According to GGA-PBEsol, PdTeSe (P3m1) has a density of states within about 0.4 eV of the Fermi energy of 0.439 states/eV per atom.
At the GGA-PBE level, hexagonal La2O3 (P-3m1) shows a lattice parameter a of 3.940 angstrom and a c-axis lattice parameter of 6.188 angstrom. When it is measured, a = 3.937, c = 6.13 Å (hexagonal).